Computed values

DFT (r2SCAN) gives ThAgPO in P4/nmm (at 600 K) (remark: These force constants put the top of the spectrum at 499 cm⁻¹, where frozen waves give 563, so the fit is doubtful) a median speed (heat carriers along the best direction) of 1.8 km/s and a median lifetime (heat carriers along the best direction) of 2.3 ps. hybrid DFT (HSE06) gives hole transport in SmVO₄ in I4₁/amd a Seebeck coefficient at 600 K (doping 1e+18 per cm³) of 848 μV/K, a Seebeck coefficient at 600 K (doping 1e+19 per cm³) of 650 μV/K, a Seebeck coefficient at 600 K (doping 1e+20 per cm³) of 452 μV/K and a Seebeck coefficient at 600 K (doping 1e+21 per cm³) of 258 μV/K. r²SCAN+rVV10 gives AuAlTe in C2/m a mean on site force constant (Au) of 119 N/m, a mean on site force constant (Al) of 136 N/m and a mean on site force constant (Te) of 99 N/m. DFT (r2SCAN) predicts that MgSnTeO6 in P321 (at 600 K) has a frequency below which heat is carried in 100 nm grains (50%) of 74 cm-1 and a frequency below which heat is carried in 100 nm grains (90%) of 171 cm-1. DFT (r2SCAN) gives Cu₂Ga₂TeS₃ in C2 a band gap's slope at 300 K of -0.22 meV/K, a band gap's zero point shift of -67 meV, a band gap's shift at 300 K of -101 meV, a band gap's change from 0 to 300 K of -34 meV and a mean electronic permittivity of 8.60. r²SCAN+U gives CaMnTi₂O₆ in P4₂mc a rms displacement along one axis at 298 K (Ca) of 0.086 Å, a rms displacement along one axis at 298 K (Mn) of 0.086 Å, a rms displacement along one axis at 298 K (Ti) of 0.063 Å and a rms displacement along one axis at 298 K (O) of 0.076 Å. HSE06 + SOC gives holes in cubic SrTiO3 in Pm-3m a highest power factor over relaxation time (300 K) of 32 ×10¹⁰ W/(m K² s), a highest power factor over relaxation time (600 K) of 68 ×10¹⁰ W/(m K² s) and a highest power factor over relaxation time (900 K) of 94 ×10¹⁰ W/(m K² s). r²SCAN+rVV10 and r²SCAN predicts that Ga₃AsTe₂Se in Cm has a strongest infrared line of 272 cm-1, a strongest infrared line's intensity of 268 km/mol, a total infrared intensity of 1246 km/mol and a highest polar longitudinal frequency of 290 cm-1.